Simulation summary

We ran LDA (VWN) on NbMoSe4 (P-6m2) (remark: doubtful) and found that its density of states N(E) averaged over approximately EF ± 0.4 eV is 0.398 states/eV per atom.
When a freestanding sheet of Ge2Si (I4/mmm) (1 layer) is calculated with LDA (VWN) (remark: doubtful), the density of states N(E) averaged over approximately EF ± 0.2 eV is 0.450 states/eV per atom.
When a Bi-for-Mn substitution in manganese sulfide (I-4m2) (1 in 16) is calculated with optB86b-vdW+U, the M_tot per cell is 4 μ_B and the highest spin moment of any atom is 4.461 μ_B.
When LaBi2GaBr3 (P4/mmm) is calculated with DFT (r2SCAN), the mass density is 6.000 g cm⁻³, the mean nearest-neighbour (NN) spacing is 2.984 Å, the lattice parameter a is 5.969 Å, the cell parameter along the c axis is 6.730 Å, the average distance from La to its 6 nearest neighbors is 3.111 Å and the average distance from Bi to its 6 nearest neighbors is 3.111 Å.
We ran DFT (PBEsol) on the (100) surface of RuCoGeSi (P21) (4.6 Å film) and found that its magnetization M is 0.16 μB per atom.
When Zn5CdW2N8 (P1) is calculated with DFT (r2SCAN), the average distance from Cd to its 4 nearest neighbors is 2.233 Å.
We ran DFT (PBE) on Au3AgIn (11-20) (P3m1) (6.9 Å film) and found that its WF is 4.58 eV.
We ran DFT (r2SCAN) on In6AlGaP2Sb6 (Imm2) and found that its mass density is 5.257 g cm⁻³, its mean nearest-neighbour (NN) spacing is 2.621 Å, its lattice parameter a is 8.885 Å, its length of lattice vector b is 8.904 Å, its cell parameter along the c axis is 12.60 Å and its average distance from Ga to its 4 nearest neighbors is 2.650 Å.
When Si3GeSn2 (100) (Imm2) (4.1 Å film, hydrogen-capped) is calculated with HSE06@PBE, the calculated VBM–CBM gap is 2.11 eV.
We ran PBE+D3 on a P-for-Sb substitution (next to 1 Cd and 3 Sn) in CdSnSb2 (R3m) (1 in 14) and found that its density of states N(E) averaged over approximately EF ± 0.4 eV is 0.265 states/eV per atom.
When PtNi5 (110) (Pmmm) (8.4 Å film) is calculated with DFT (LDA), the density of states N(E) averaged over approximately EF ± 0.2 eV is 1.828 states/eV per atom, the near-EF spin polarization is -79.69 % and the highest spin moment of any atom is 0.722 μ_B.
We ran DFT (r2SCAN) on the (11-20) surface of In5PAs4 (R3m) (6.4 Å film) and found that its calculated VBM–CBM gap is 0.77 eV.
When KSnAs (P63mc) is calculated with revTPSS, the calculated minimum direct band gap is 0.536 eV.
When an O-for-N substitution (next to 6 Y) in Y2Sc2AlN5 (R3m) (1 in 15) is calculated with RPBE (remark: doubtful: it includes the strain energy of another functional's geometry), the substitution energy is -3.07 eV.
We ran DFT (PBEsol) on PdNiIn3 (P3m1) (remark: without LO-TO splitting) and found that its highest-frequency Γ mode without LO–TO splitting is 202 cm-1.
When Zr3GeO8 (I-42m) is calculated with DFT (PBEsol), the lattice parameter a is 5.003 Å, the cell parameter along the c axis is 10.43 Å, the mass density is 6.035 g cm⁻³, the mean nearest-neighbour (NN) spacing is 1.946 Å and the average distance from Zr to its 4 nearest neighbors is 2.084 Å. In experiments on it, a = 5.005, c = 10.55 Å (neutron diffraction).
We ran r2SCAN+D3(BJ) on a freestanding sheet of romarchite (tin monoxide) (4 layers) and found that its cleaving energy is 0.50 J m⁻².
When the (010) surface of Ni2AuAg (C2/m) (6.9 Å film) is calculated with DFT (LDA) (remark: doubtful: it includes the strain energy of another functional's geometry), the specific surface energy is 1.91 J m⁻².
When the (110) surface of ZrTiN2 (P4/mmm) (11.0 Å film) is calculated with DFT (PBEsol), the WF is 2.50 eV.
We ran DFT (PBE) on TiNiGe (100) (Pnma) (12.4 Å film) and found that its WF is 2.69 eV.
We ran DFT (r2SCAN) on the (111) surface of vacancy-ordered double perovskite Cs2SnBr6 (Fm-3m) (18.7 Å film) and found that its mean nearest-neighbour (NN) spacing is 2.898 Å, its film thickness (nucleus to nucleus) is 15.72 Å and its minimum atomic pair distance r_min is 2.621 Å.
We ran DFT (r2SCAN) on a freestanding sheet of Hf3ZrSeS7 and found that its mean nearest-neighbour (NN) spacing is 2.550 Å, its thickness between the outermost atoms is 3.089 Å, its lattice parameter a is 3.668 Å, its length of lattice vector b is 12.70 Å, its average distance from S to its 3 nearest neighbors is 2.549 Å and its average distance from Se to its 3 nearest neighbors is 2.672 Å.
When a B-for-C substitution (next to 6 V) in V3WC4 (Pm-3m) (12.5% B) is calculated with RPBE, the density of states N(E) averaged over approximately EF ± 0.4 eV is 0.495 states/eV per atom.
We ran PET-OMat-S+D3(BJ) (machine-learned potential) on BiSbI6 (R3) and found that its lowest optical-branch frequency at the BZ center (negative for an imaginary mode) is 35.01 cm-1.
We ran SevenNet-0 (machine-learned potential) on Sr5Sb2PO12 (P-1) and found that its incompressibility is 108 GPa.
When HfNbAlC (10-10) (P-3m1) (11.1 Å film) is calculated with DFT (PBE), the calculated VBM–CBM gap is 0.00 eV.
We ran DFT (PBEsol) on the (100) surface of TaVN2 (Imm2) (4.3 Å film) and found that its calculated VBM–CBM gap is 0.00 eV.
When a neutral Te vacancy (next to 3 Sc) in ScGe2SbTe5 (P3m1) (36-atom cell, from the pure elements) is calculated with PET-OMat-S (machine-learned potential) (remark: doubtful: it includes the strain energy of another functional's geometry), the formation enthalpy is 2.29 eV.
When a S-for-Cl substitution in rubidium chloride (Cmmm) (under -1.2% of biaxial strain in the (110) plane, 1 in 16) is calculated with DFT (PBEsol) (remark: doubtful), the highest spin moment of any atom is 0.762 μ_B.
When the (110) surface of stishovite (SiO2) (P42/mnm) (12.0 Å film) is calculated with PBE+D3, the E_vac − E_CBM is 4.16 eV. Experiment gives SiO2 (amorphous) an electron affinity of 0.9 eV (300 K, approximate).
When Cd2In3AlO8 (R-3m) is calculated with MACE-MPA-0 (machine-learned potential), the E_form is -1.82 eV per atom.
When YSc3AlN5 (Imm2) is calculated with DFT (PBEsol), the atomic volume is 11.4 Å³ per atom.